DFT results

Within LC-ωPBE-D3(BJ)/SMD//B3LYP-D4, Si nitride Si-N scission by H3PO4 (Si(OH)3-NH2 cluster, aqueous phase) (explicit solvation by 6 further H2O, 1 mol dm⁻³ etchant, by an associative mechanism) (remark: this method missed its lab check; the vibrations don't confirm a saddle) is found to have a ΔG_TS1 relative to the sum of the isolated reactants (Si–O bond making, T = 25 °C) of 0.1 kJ mol⁻¹.